Calculated properties

Calculations on the niobium tin tungsten sulfide Nb6SnWS16 [No. 6] with DFT-LDA (remark: doubtful: it includes the strain energy of another functional's geometry) yield an energy of mixing from Nb3WS8 and Nb3SnS8 in the R3m structure of 36.47 meV/atom.